## InCl (100) (No. 221)
r2SCAN+rVV10 results
surface energy: 0.19 J/m2

## Al3VN4 (P63/mmc)
DD-r2SCANH results
theoretical band gap: 1.64 eV

## ZnRh₂MnSb (No. 129)
PBEsol results
net moment: 0.00 μB/atom

## LiSrCaMg2ScN4 (P21/m)
HSE06 results
theoretical band gap: 2.26 eV

## GaNa₃O₃ (No. 14)
r²SCAN results
shear modulus: 25 GPa
Young's modulus: 65 GPa

## WTl₂O₆ (No. 150)
r²SCAN results
electronic permittivity by r2SCAN: 6.74

## ThLa₂KSb₂Te₂ (No. 166)
r2SCAN+rVV10 results
volume: 35.6 Å³/atom

## Cu₄TeSe (No. 156)
r²SCAN results
density: 7.00 g/cm³
energy above competing phases: 45 meV/atom
cohesive energy: 3.47 eV/atom
states at Fermi level: 0.10 per eV per atom

## Sr2CaNi4 (R-3m)
r2SCAN+rVV10 results
density: 4.60 g/cm³
energy above competing phases: 64 meV/atom
cohesive energy: 3.68 eV/atom
states at Fermi level: 0.54 per eV per atom

## Hf₄Lu₂BaS₁₂ (No. 12)
a fit to the RPA's screening (on r2SCAN's bands) results
inverse range of the screening: 1.21 Å⁻¹

## Be₃Cd₂Se₄S (No. 1)
r2SCAN+rVV10 results
energy of formation: -0.86 eV/atom

## InSi23 (Pm-3n), (310) surface
r²SCAN results
surface energy: 1.14 J/m2

## SrCa2O3 (P-3m1)
r²SCAN results
energy of formation: -3.11 eV/atom

## Ba3MoO6 (P21/c)
r2SCANh results
net moment: 0.00 μB/atom

## Fe2TiO4 (Fd-3m)
HSE06 results
energy of formation: -2.28 eV/atom
lab value: formation enthalpy = -356 kcal/mol (spinel, 298 K)

## TaCsN₂ (No. 122)
HSEsol results
net moment: 0.00 μB/atom